Q: What does PBEsol (partly with r2SCAN force constants) + T-matrix and Boltzmann transport give for V on In's site in ZnInGaO4 in R3m (ordered model, charge +2, no free-carrier scattering, 1e20 defects/cm³) (remark: the same calculation in r2SCAN missed its lab check on dopants that give free carriers; the defect's scattering is probably a little low; the change in the bonds probably reaches beyond the atoms calculated; the real, disordered material conducts heat much less well)?
A: The mean phonon-defect scattering rate from the force-constant change alone (1.5 THz) is 8.2 ns⁻¹ and the mean phonon-defect scattering rate from the force-constant change alone (2 THz) is 41 ns⁻¹.

Q: What does PBEsol (partly with r2SCAN force constants) + T-matrix and Boltzmann transport give for a substitutional Mg impurity at the Si site in zinc-blende Ge0.5Si0.5 (ordered host lattice, charge-neutral defect with 2 unpaired electron spins, N_defect = 1 x 10^20 cm^-3) (remark: the same calculation in r2SCAN missed its lab check; leaves out scattering by the defect's spin or reorientation; the change in the bonds probably reaches beyond the atoms calculated; rough, as its electronic state depends on the k-points; the real, disordered material conducts heat much less well)?
A: The mean phonon-defect scattering rate from the force-constant change alone (0.5 THz) is 0.077 ns⁻¹, the mean phonon-defect scattering rate from the force-constant change alone (1 THz) is 1.5 ns⁻¹, the mean phonon-defect scattering rate from the force-constant change alone (1.5 THz) is 17 ns⁻¹, the mean phonon-defect scattering rate from the force-constant change alone (2 THz) is 140 ns⁻¹, the mean phonon-defect scattering rate from the force-constant change alone (3 THz) is 87 ns⁻¹ and the mean phonon-defect scattering rate from the force-constant change alone (4 THz) is 87 ns⁻¹.